Simulation summary

| Crystal | Space group | Case | Method | Surface energy [J/m2] |
|---|---|---|---|---|
| Cu2CdGeTeSe3 | Cm | (001) surface | DFT-r2SCAN | 0.3 |
| dicobalt boride (Co$_{2}$B) | No. 140 | (321) facet | DFT-r2SCAN | 2.8 |
| InSbO4 | P2/c | (010) surface | DFT-r2SCAN | 1.2 |
| Ta$_{2}$V$_{3}$Si$_{3}$ | No. 108 | (114) facet | DFT-r2SCAN | 2.7 |